DFT results

Task: estimate the r2SCAN result for Au₂PbP₂ in No. 63.
Answer: states at the Fermi level per eV per atom of its element (Au 5d) 0.087, states at the Fermi level per eV per atom of its element (Pb 6s) 0.046, states at the Fermi level per eV per atom of its element (Pb 6p) 0.84 and states at the Fermi level per eV per atom of its element (P 3p) 0.16

Task: estimate the r²SCAN+rVV10 result for V₂O₄(SO₄) in No. 62.
Answer: field gradient Vzz (V) 4.25 ×10²¹ V/m², field gradient's asymmetry (V) 0.11, quadrupole coupling size (V) 5.34 MHz, highest NQR line (V) 1.14 MHz, field gradient Vzz (S) -8.05 ×10²¹ V/m² and field gradient's asymmetry (S) 0.33